Simulation summary

According to r2SCAN+rVV10, cubic Hf-Sn compound HfSn in P2_13 has a density ρ of 11.12 g/cm³, a signed distance to the hull of all other phases (positive above) of 103 meV atom⁻¹, a cohesive energy Ec of 5.42 eV/atom and a total density of states (TDOS) at EF of 0.85 per eV per atom.
At the r2SCAN level, hexagonal Zr2GeN in P6_3/mmc shows an atomic volume of 16 Å³ per atom.
At the HSE06 with spin-orbit coupling where it matters, at 300 K level, orthorhombic strontium tetraborate (SrB4O7) in Pmn2_1 shows a HSE06 electron DOS mass of 1.26 mₑ.
At the r2SCAN+rVV10 level, the (010) orthorhombic dysprosium indium selenide Dy3InSe2 surface in Immm shows a surface energy σ of 0.8 J/m2.
Measurements on CdV2O6 (C2/m) find a density of 4280 kg/m³. At the r2SCAN+rVV10 level, brannerite-type cadmium metavanadate in C2/m shows a density ρ of 4.89 g/cm³, a signed distance to the hull of all other phases (positive above) of -22 meV atom⁻¹ and a cohesive energy Ec of 5.49 eV/atom.
At the r2SCAN level, orthorhombic Zr3CBi in Cmcm shows a calculated band gap of 0.0 eV.
At the r2SCAN level, the (11-1) monoclinic cesium yttrium telluride Cs3YTe3 surface in C2/m shows a VBM depth below vacuum of 4.0 eV.
At the r2SCAN level, a He(i) center in tetragonal Ta-Mo compound TaMo4 in I4/mmm shows a change in total magnetization of the cell upon insertion of one He atom of 0.00 Bohr magnetons.